DFT results

| compound | system | method | remark | energy of the transition state with respect to the separated reactants [eV] | barrier height measured from the adsorbed state [eV] |
|---|---|---|---|---|---|
| amorphous SiO2 with 4.1 OH per nm² | reaction O-[C3H9Si]* + MoCp2H2 → O-MoH(C5H5)2* + [C3H9Si]H (MoCp2H2 = bis(cyclopentadienyl)dihydridomolybdenum) at a full inhibitor layer of (dimethylamino)trimethylsilane (bound by SiMe3(NMe2) + H* → SiC3H9* + C2H7N; 2.8 per nm²), less one molecule per cell,, 1.45 nm² cell | ωB97M-V//r2SCAN+rVV10 | not checked against measurements; from a constrained structure, not a true saddle; one patch of a glass that a learned potential made; the slab has a lower form | 2.53 | 3.32 |